compound, functional, energy relative to the starting structure [eV]
"Si: silicon with 1 C added and 3 Si removed, in charge state −2, structure a87038", DFT-r2SCAN, -0.56
"HfO2: monoclinic HfO2 with 1 Ti and 2 H added, and 1 Hf removed, structure 37051a", DFT-r2SCAN, -0.73